When a (001)-oriented surface of RbF (rubidium fluoride) [Fm-3m] (8.2 Å slab) is calculated with DFT (LDA), the E_vac − E_VBM is 6.10 eV.
We ran DFT (PBE) on tantalum incorporated on the molybdenum sublattice in a sheet of tungsten molybdenum telluride WMoTe4 (substituted fraction x = 1/6) and found that its work function Φ is 4.53 eV.
When Si6SnGe5 [P31m] is calculated with PET-OMat-S (machine-learned potential), the atomic volume is 22.9 Å3/atom.
As measured, bulk Te (P3121) has a band gap of 0.33 eV (298 K). We ran DFT (PBEsol) on the (10-11) surface of trigonal Te [P3121] (9.5 Å film) and found that its calculated bandgap energy is 0.00 eV.
We ran DFT (PBEsol) on intermetallic SrPtIn2 [Cmcm] and found that its density of states within about 0.2 eV of the Fermi energy is 0.422 states/eV per atom.
We ran revPBE on a neutral silicon-on-titanium antisite defect (site 1 of 2) in Ti5SiN8 [I-4] (28 atoms per supercell, pure elements as reference) (remark: doubtful: it includes the strain energy of another functional's geometry) and found that its E_form is 0.80 eV.
When the magnesium cadmium oxide MgCd4O5 [Cm] is calculated with DFT (PBEsol), the atomic volume is 15.3 Å3/atom.
When a (11-20)-oriented surface of GaBN2 [P3m1] (8.6 Å slab) is calculated with HSE06@PBE, the E_vac − E_VBM is 5.99 eV.